Computed values

α-cristobalite SiO2(101) with 4.9 single silanols per nm², reaction O-ZrCl(OH)2* + H2O → O-Zr(OH)3* + HCl (co-reactant's ligand exchange; following O-H* + ZrCl4 → O-ZrCl3* + HCl and then O-ZrCl3* + H2O → O-ZrCl2(OH)* + HCl and then O-ZrCl2(OH)* + H2O → O-ZrCl(OH)2* + HCl; the grafted Zr is bonded to one O and one OH of the surface), 1.63 nm² cell
functional: transition-state theory on rev-vdW-DF2//r²SCAN+rVV10
remark: r2SCAN+rVV10 missed its lab check on barriers; the products lie above the transition state; the saddle may be that of another motion
decadic logarithm of the unimolecular rate constant (s⁻¹) for reaction of the adsorbed complex at 300 °C: 7.2
decadic logarithm of the unimolecular rate constant (s⁻¹) for reaction of the adsorbed complex at 400 °C: 8.0

orthorhombic HfO₂ (hafnium oxide) [Pca2₁, no. 29], W_Hf center, charge 0, spin 1, about C1 symmetry, nucleus: Hf with 7 O at 2.04 to 2.24 Å, 3.43 Å from the atom with the most spin
functional: PBEsol on HSE06 geometries
remark: the electron may be partly the host's own
N↑ − N↓ in the atom's Voronoi cell: 0.007 electrons